DFT results

Within r2SCAN+rVV10, the reaction Si-H* + SiH4 → Si-SiH3* + H2 (ligand exchange on a hydrogen-ended surface) on H:Si(100)-2×1 with both atoms of every dimer singly terminated (1.18 nm² cell) is found to have a change in outward dipole moment per cell from the initial surface to the transition state of 0.00 e Å and a Δμz per cell (z outward, surface after the step minus surface before, any gaseous product removed) of -0.01 e Å.